Calculated properties

Sr2RhZn in R3m, (11-20) surface, 4.3 Å film | hybrid DFT (HSE06) (remark: doubtful) | workfunction: 2.73 eV
Mg₂PdSn₂ intermetallic in I4₁/amd, (0 0 1) surface plane, t_film = 9.8 Å | r2SCAN+D3(BJ)-ATM | workfunction: 4.00 eV
WPtCu intermetallic in P4/nmm, (1 0 0) surface plane, t_film = 4.1 Å | BEEF-vdW | workfunction: 4.77 eV
lanthanum scandium bismuth antimonide La₂Sc₂BiSb in I4mm, (1 0 0) surface plane, t_film = 4.5 Å | DFT-PBEsol | workfunction: 3.16 eV
PtAl3 in Pnma, (100) surface, 10.2 Å film | r2SCAN+rVV10 | workfunction: 4.35 eV
PtNi5 in P4/mmm, (101) surface, 12.5 Å film | DFT-PBEsol | workfunction: 4.86 eV
high-pressure orthorhombic iron tetraphosphide (0 0 1) surface, t_film = 10.9 Å | DFT (r2SCAN) | workfunction: 5.39 eV
Nb₄SiBi₂, film, in (100) orientation,, about 10 Å thick, orientation given in the ordered crystal's axes, with tantalum in place of the outermost niobium | SOGGA | workfunction: 4.34 eV
ScZrN2 in P4/mmm, (110) surface, 6.8 Å film | DFT-PBEsol | workfunction: 2.31 eV
ordered ZrS₁.₇₅Se₀.₂₅, I on the S site (site 3 of 3) in a sheet, 1 out of 21 | DFT (r2SCAN) (remark: doubtful) | workfunction: 4.97 eV
V₅Cr₃ intermetallic, film, in (110) orientation,, ≈8 Å thick, Cr → Mo substitution at the outermost Cr sites | MS1 | workfunction: 4.85 eV
aluminium, film, in (001) orientation,, ≈12 Å thick, Al → Cu substitution at the outermost Al sites | DFT-PBEsol | workfunction: 4.18 eV
Nb₂Ir₂In intermetallic in P4/mbm, (1 0 0) surface plane, t_film = 7.7 Å | BEEF-vdW | workfunction: 4.44 eV
gold gallium antimonide Au₂GaSb in I-42d, (1 1 0) surface plane, t_film = 9.6 Å | DFT (LDA) (remark: doubtful: the cell's symmetry or starting geometry may have kept it from a lower structure) | workfunction: 4.74 eV
titanium iron nitride Ti₃FeN in Cmcm, (1 1 0) surface plane, t_film = 8.6 Å | DFT (r2SCAN) | workfunction: 3.03 eV
Y₅RuIr₄ intermetallic in P4/mmm, (1 0 1) surface plane, t_film = 13.3 Å | DFT (r2SCAN) | workfunction: 3.44 eV